Simulation summary

L12 Mn$_{3}$Ge by DFT-LDA -> magnetization M 1.73 μB per atom [experimental value: Mn3Ge (D0_22, I4/mmm): saturation moment per atom = 0.23 μB (298 K, composition Mn3.4Ge)]